Calculated properties

RuAl(001)/KNbO3(001)/RuAl(001) capacitor (P4mm film, Ru-terminated electrodes) under short-circuit boundary conditions, monodomain ferroelectric of 17 cation planes with NbO2 terminations, CsCl-type RuAl epitaxially strained to it, atomically sharp interfaces, planes counted from the interface with negative bound polarization charge by r2SCAN+rVV10 (remark: not checked against measurements; the electrode is strained by up to 5.8%) => Bader charge averaged over the cations in cation plane 13 2.86 e, Bader charge averaged over the cations in cation plane 14 0.83 e, Bader charge averaged over the cations in cation plane 15 2.85 e, Bader charge averaged over the cations in cation plane 16 0.83 e, Bader charge averaged over the cations in cation plane 17 2.38 e
short-circuited Cr(001)/BaTiO3(001)/Cr(001) capacitor with a tetragonal P4mm film, 16 cation planes thick, ending in TiO2 below and BaO above, bcc Cr strained to fit the film, single domain, polarized away from the top interface, reached by spontaneous reversal from the opposite polarity, planes counted from the interface that the polarization points away from by r2SCAN+rVV10 (remark: not checked against measurements) => Bader charge averaged over the cations in cation plane 13 1.56 e, Bader charge averaged over the cations in cation plane 14 2.28 e, Bader charge averaged over the cations in cation plane 15 1.57 e, Bader charge averaged over the cations in cation plane 16 1.85 e
short-circuited SrRuO3/PbTiO3/SrRuO3 (001) capacitor with a tetragonal P4mm film and SrO-terminated electrodes, 25 cation planes thick, ending in TiO2, cubic perovskite SrRuO3 strained to fit the film, abrupt single-domain model, planes counted from the interface that the polarization points away from by r2SCAN+rVV10 (remark: not checked against measurements) => Bader charge averaged over the cations in cation plane 13 2.31 e, Bader charge averaged over the cations in cation plane 14 1.44 e, Bader charge averaged over the cations in cation plane 15 2.31 e, Bader charge averaged over the cations in cation plane 16 1.44 e, Bader charge averaged over the cations in cation plane 17 2.31 e, Bader charge averaged over the cations in cation plane 18 1.44 e
short-circuited SrRuO3/BaTiO3/SrRuO3 (001) capacitor with a tetragonal P4mm film and SrO-terminated electrodes, thickness 17 cation planes, terminated by TiO2, in-plane biaxial strain -0.6%, SrRuO3 in the cubic perovskite structure strained to match the ferroelectric, abrupt junctions, single-domain state, plane 1 at the interface that P points away from by r2SCAN+rVV10 (remark: not checked against measurements) => Bader charge averaged over the cations in cation plane 13 2.30 e, Bader charge averaged over the cations in cation plane 14 1.56 e, Bader charge averaged over the cations in cation plane 15 2.30 e, Bader charge averaged over the cations in cation plane 16 1.56 e, Bader charge averaged over the cations in cation plane 17 2.29 e